Calculated properties

| Compound | Space group | Functional | Density of states at the Fermi level [per eV per atom] |
|---|---|---|---|
| lead ytterbium copper selenide PbYbCuSe₃ | Cmcm | r2SCAN | 0.57 |